Simulation summary

crystal & symmetry & system & theory & remark & result \\
\hline
MoSe$_{2}$ & - & two-dimensional (2D) nanosheet, ε$_{yy}$ = +2%, other strain components zero, y in-plane and ⊥ shortest lattice vector & GFN1-xTB (tight binding) & - & lowest optical phonon at the zone centre (negative if imaginary) 136.6 cm⁻¹ \\
TaMnZnAl$_{9}$ & P$\bar{6}$m2, #187 & - & SevenNet-0 (machine-learned potential) & - & lowest optical phonon at the zone centre (negative if imaginary) -53.18 cm⁻¹ \\
VN & P$\bar{6}$m2, #187 & at the lattice parameters of TaN & PBE & - & lowest optical phonon at the zone centre (negative if imaginary) 131.6 cm⁻¹ \\
TlGaTe$_{2}$ & I4/mcm, #140 & -4.5% uniaxial deformation along [001] & LDA & - & lowest optical phonon at the zone centre (negative if imaginary) 23.07 cm⁻¹ \\
Cd2SeTe & R3m & on the lattice of Hg2SeTe & Stillinger-Weber (force field) & - & lowest optical phonon at the zone centre (negative if imaginary) 62.53 cm⁻¹ \\
Sn2SSe & P4/mmm & +0.8% uniaxial strain along [100] & SevenNet-0 (machine-learned potential) & - & lowest optical phonon at the zone centre (negative if imaginary) -122.2 cm⁻¹ \\
WNi2Al & Fm-3m & - & MACE-MPA-0 (machine-learned potential) & - & lowest optical phonon at the zone centre (negative if imaginary) 109.3 cm⁻¹ \\
ordered AlSb$_{0.25}$P$_{0.75}$ & P$\bar{4}$3m, #215 & +2% uniaxial deformation along [001] & MACE-MPA-0+D3(BJ) (machine-learned potential) & - & lowest optical phonon at the zone centre (negative if imaginary) 97.81 cm⁻¹ \\
4H-Ge & - & -1.5% (0001) biaxial strain & PBE & - & lowest optical phonon at the zone centre (negative if imaginary) 47.15 cm⁻¹ \\
ordered GaAs$_{0.25}$Sb$_{0.75}$ & P$\bar{4}$3m, #215 & - & PET-OMat-S (machine-learned potential) & - & lowest optical phonon at the zone centre (negative if imaginary) 54.49 cm⁻¹ \\
PbGeSi$_{14}$ & P$\bar{4}$2m, #111 & - & PET-OMAD-S (machine-learned potential) & - & lowest optical phonon at the zone centre (negative if imaginary) 58.13 cm⁻¹ \\
CdMnS2 & P3m1 & - & PBE & not the ground state & lowest optical phonon at the zone centre (negative if imaginary) 53.06 cm⁻¹ \\
α-PtO$_{2}$ & P$\bar{3}$m1, #164 & +2.4% (0001) biaxial strain & PET-MAD-S 1.6+D3(BJ) (machine-learned potential) & - & lowest optical phonon at the zone centre (negative if imaginary) 486.7 cm⁻¹ \\
wurtzite CdTe & - & -2% (0001) biaxial strain & PBE & - & lowest optical phonon at the zone centre (negative if imaginary) 25.81 cm⁻¹ \\
Be$_{3}$Cd$_{2}$Zn$_{2}$Se$_{7}$ & R3m, #160 & - & MACE-MPA-0+D3(BJ) (machine-learned potential) & - & lowest optical phonon at the zone centre (negative if imaginary) 23.28 cm⁻¹ \\
KRbPb$_{2}$O$_{3}$ & R$\bar{3}$m, #166 & - & LDA & - & lowest optical phonon at the zone centre (negative if imaginary) -133.9 cm⁻¹ \\
SnSi4C5 & P3m1 & +1.6% biaxial strain in the (0001) plane, other dimensions held & PBEsol & - & lowest optical phonon at the zone centre (negative if imaginary) 102.6 cm⁻¹ \\
Ge7C & Amm2 & - & GFN1-xTB (tight binding) & - & lowest optical phonon at the zone centre (negative if imaginary) -96.11 cm⁻¹ \\
KHgSb & P6$_{3}$/mmc, #194 & - & SevenNet-l3i5+D3(BJ) (machine-learned potential) & doubtful: it relaxed to a cell whose proportions differ from the given one's by over 8% & lowest optical phonon at the zone centre (negative if imaginary) 15.78 cm⁻¹ \\
ZnNiSi$_{2}$O$_{6}$ & C2/c, #15 & - & PET-OMat-S (machine-learned potential) & - & lowest optical phonon at the zone centre (negative if imaginary) 93.43 cm⁻¹ \\
InBPAs & Pmm2, #25 & - & PBE & - & lowest optical phonon at the zone centre (negative if imaginary) 70.61 cm⁻¹ \\
α-quartz GeO2 & P3221 & - & PET-OMat-S (machine-learned potential) & - & lowest optical phonon at the zone centre (negative if imaginary) 115.5 cm⁻¹ \\
CuCd2GaS4 & I-42m & - & r²SCAN & - & lowest optical phonon at the zone centre (negative if imaginary) 63.86 cm⁻¹ \\
MgZn & P-6m2 & +1.5% biaxial strain in the (0001) plane, other dimensions held & LDA & - & lowest optical phonon at the zone centre (negative if imaginary) 140.5 cm⁻¹ \\
wurtzite SiGe & P63mc & +1.2% uniaxial strain along [11-20] & Tersoff (force field) & - & lowest optical phonon at the zone centre (negative if imaginary) 124.5 cm⁻¹ \\
SrPbCl$_{4}$ & R$\bar{3}$m, #166 & +1.5% uniaxial deformation along [11$\bar{2}$0] & PBE & - & lowest optical phonon at the zone centre (negative if imaginary) 34.06 cm⁻¹; mean electronic relative permittivity 3.665; long-wavelength refractive index (mean over directions) 1.914 \\
LaB$_{6}$ & Pm$\bar{3}$m, #221 & at a pressure of 10 GPa & PBE & - & lowest optical phonon at the zone centre (negative if imaginary) 206.2 cm⁻¹ \\
PbAs$_{2}$S$_{2}$Te$_{2}$ & R$\bar{3}$m, #166 & - & r2SCAN+rVV10 & - & lowest optical phonon at the zone centre (negative if imaginary) 30.27 cm⁻¹ \\
hexagonal BN & - & +2.25% [1$\bar{1}$00]/[11$\bar{2}$0] shear strain & GFN1-xTB (tight binding) & - & lowest optical phonon at the zone centre (negative if imaginary) 18.32 cm⁻¹ \\
Zr4GeSi7 & C2 & - & PET-OMat-S (machine-learned potential) & - & lowest optical phonon at the zone centre (negative if imaginary) 91.16 cm⁻¹ \\
MgBe$_{2}$P$_{2}$ & P$\bar{3}$m1, #164 & - & r²SCAN & - & lowest optical phonon at the zone centre (negative if imaginary) 171.7 cm⁻¹; mean electronic relative permittivity 8.630; long-wavelength refractive index (mean over directions) 2.938; birefringence (extraordinary less ordinary index) 0.024 \\
K$_{2}$PdCl$_{4}$ & P4/mmm, #123 & +1.5% (001) biaxial strain & r²SCAN & - & lowest optical phonon at the zone centre (negative if imaginary) 85.05 cm⁻¹ \\